Computed values

Compound; Space group; Method; Remark; Result
SrFe2(P2O7)2; P-1; r2SCAN+U; -; "elastic tensor component C24 10.0 GPa; elastic tensor component C25 -19.6 GPa; elastic tensor component C26 8.0 GPa; elastic tensor component C34 -14.4 GPa; elastic tensor component C35 -5.0 GPa; elastic tensor component C36 18.5 GPa"
AgInGe2O6; C2/c; DFT (r2SCAN); -; elastic tensor component C46 -0.6 GPa
La2Au5Al8Si2; Cmmm; DFT (r2SCAN); -; "elastic tensor component C44 60.1 GPa; elastic tensor component C55 42.1 GPa; elastic tensor component C66 59.7 GPa"
YCoAl11; C2/m; DFT (r2SCAN); -; "elastic tensor component C11 169 GPa; elastic tensor component C12 62.8 GPa; elastic tensor component C13 66.8 GPa; elastic tensor component C22 180 GPa; elastic tensor component C23 79.0 GPa; elastic tensor component C33 120 GPa"
Sc6RhBi2; P-62m; DFT (r2SCAN); -; "elastic tensor component C11 127 GPa; elastic tensor component C12 52.3 GPa; elastic tensor component C13 50.9 GPa; elastic tensor component C33 109 GPa; elastic tensor component C44 48.1 GPa"
CuAu6; R-3m; DFT (r2SCAN); elastically unstable; "elastic tensor component C11 192 GPa; elastic tensor component C12 141 GPa; elastic tensor component C13 119 GPa; elastic tensor component C33 210 GPa; elastic tensor component C44 6.6 GPa; elastic tensor component C14 22.7 GPa"
HfZr4Fe5; P4/mmm; DFT (r2SCAN); -; "elastic tensor component C11 260 GPa; elastic tensor component C12 70.2 GPa; elastic tensor component C13 60.5 GPa; elastic tensor component C33 259 GPa; elastic tensor component C44 41.8 GPa; elastic tensor component C66 50.2 GPa"
Ti2PdPt2; P4/mbm; DFT (r2SCAN); -; "elastic tensor component C11 224 GPa; elastic tensor component C12 210 GPa; elastic tensor component C13 161 GPa; elastic tensor component C33 232 GPa; elastic tensor component C44 75.4 GPa; elastic tensor component C66 81.8 GPa"
2-MnP4; -; DFT (r2SCAN); -; "elastic tensor component C11 340 GPa; elastic tensor component C12 47.2 GPa; elastic tensor component C13 79.1 GPa; elastic tensor component C22 310 GPa; elastic tensor component C23 62.4 GPa; elastic tensor component C33 284 GPa"
Mn2AsPO7; Cm; r2SCAN+U; -; "elastic tensor component C44 65.9 GPa; elastic tensor component C55 51.4 GPa; elastic tensor component C66 35.5 GPa; elastic tensor component C15 15.4 GPa; elastic tensor component C25 21.8 GPa; elastic tensor component C35 12.4 GPa"
V6Mo5Pd; Immm; DFT (r2SCAN); -; "elastic tensor component C44 64.0 GPa; elastic tensor component C55 138 GPa; elastic tensor component C66 71.9 GPa"
Ta2PtSe4S2; C2/m; r2SCAN+rVV10; -; "elastic tensor component C11 43.1 GPa; elastic tensor component C12 11.0 GPa; elastic tensor component C13 21.0 GPa; elastic tensor component C22 171 GPa; elastic tensor component C23 30.4 GPa; elastic tensor component C33 166 GPa"
Ca3BCNCl2; Pnma; DFT (r2SCAN); -; "elastic tensor component C44 12.6 GPa; elastic tensor component C55 26.0 GPa; elastic tensor component C66 30.5 GPa"
HfTaNiP; P21/m; DFT (r2SCAN); -; "elastic tensor component C11 381 GPa; elastic tensor component C12 140 GPa; elastic tensor component C13 119 GPa; elastic tensor component C22 339 GPa; elastic tensor component C23 173 GPa; elastic tensor component C33 306 GPa"
Ba2MgIn2Sb4; C2/m; r2SCAN+rVV10; -; "elastic tensor component C11 54.5 GPa; elastic tensor component C12 30.4 GPa; elastic tensor component C13 20.2 GPa; elastic tensor component C22 62.5 GPa; elastic tensor component C23 34.6 GPa; elastic tensor component C33 52.4 GPa"
SrAgGa2; Cmcm; DFT (r2SCAN); -; "elastic tensor component C11 109 GPa; elastic tensor component C12 29.8 GPa; elastic tensor component C13 36.8 GPa; elastic tensor component C22 102 GPa; elastic tensor component C23 21.8 GPa; elastic tensor component C33 91.4 GPa"
HgCdSe2; Cm; r2SCAN+rVV10; -; elastic tensor component C46 -0.2 GPa
Ag3PO4; Pmn21; DFT (r2SCAN); -; "elastic tensor component C44 5.2 GPa; elastic tensor component C55 5.7 GPa; elastic tensor component C66 2.6 GPa"
CeBr2Cl6; C2/c; r2SCAN+rVV10; -; elastic tensor component C46 -0.2 GPa
RuPO4; Cmcm; DFT (r2SCAN); -; "elastic tensor component C44 93.9 GPa; elastic tensor component C55 46.0 GPa; elastic tensor component C66 55.8 GPa"
Ag5Si2S7; Cc; DFT (r2SCAN); -; "elastic tensor component C44 10.4 GPa; elastic tensor component C55 12.3 GPa; elastic tensor component C66 6.3 GPa; elastic tensor component C15 8.1 GPa; elastic tensor component C25 4.2 GPa; elastic tensor component C35 8.3 GPa"
Sr2TiO(AsO4)2; Cc; DFT (r2SCAN); -; "elastic tensor component C44 51.8 GPa; elastic tensor component C55 66.6 GPa; elastic tensor component C66 31.7 GPa; elastic tensor component C15 -15.8 GPa; elastic tensor component C25 4.2 GPa; elastic tensor component C35 3.9 GPa"
Tm4(Te4O10)(SO4)4; P-1; DFT (r2SCAN); -; "elastic tensor component C11 69.5 GPa; elastic tensor component C12 36.7 GPa; elastic tensor component C13 -10.4 GPa; elastic tensor component C22 74.9 GPa; elastic tensor component C23 2.2 GPa; elastic tensor component C33 90.7 GPa"
CrSbTe4; C2/m; r2SCAN+rVV10; -; "elastic tensor component C44 26.2 GPa; elastic tensor component C55 21.1 GPa; elastic tensor component C66 6.1 GPa; elastic tensor component C15 -17.0 GPa; elastic tensor component C25 5.6 GPa; elastic tensor component C35 -14.6 GPa"
Y4MgS2; Cmcm; r2SCAN+rVV10; -; "elastic tensor component C11 113 GPa; elastic tensor component C12 57.1 GPa; elastic tensor component C13 34.3 GPa; elastic tensor component C22 96.5 GPa; elastic tensor component C23 45.7 GPa; elastic tensor component C33 114 GPa"
LiNbO3; C2/c; DFT (r2SCAN); -; elastic tensor component C46 17.6 GPa
Mg3Ge6P8; P4332; DFT (r2SCAN); -; "elastic tensor component C11 84.0 GPa; elastic tensor component C12 35.7 GPa; elastic tensor component C44 38.7 GPa"
MgMnV4O12; C2; r2SCAN+U; -; elastic tensor component C46 -9.4 GPa
CoNi8Rh4; C2/m; DFT (r2SCAN); -; elastic tensor component C46 7.4 GPa
Sb3AsTe6; P21/m; r2SCAN+rVV10; -; "elastic tensor component C44 1.7 GPa; elastic tensor component C55 11.5 GPa; elastic tensor component C66 22.0 GPa; elastic tensor component C15 5.6 GPa; elastic tensor component C25 2.5 GPa; elastic tensor component C35 -4.7 GPa"
Ba2GeSe2S2; P21/m; r2SCAN+rVV10; -; "elastic tensor component C11 57.0 GPa; elastic tensor component C12 17.9 GPa; elastic tensor component C13 26.4 GPa; elastic tensor component C22 67.7 GPa; elastic tensor component C23 18.8 GPa; elastic tensor component C33 61.6 GPa"
Lu2CuO4; I4/mmm; DFT (r2SCAN); -; "elastic tensor component C11 343 GPa; elastic tensor component C12 199 GPa; elastic tensor component C13 55.8 GPa; elastic tensor component C33 288 GPa; elastic tensor component C44 19.8 GPa; elastic tensor component C66 168 GPa"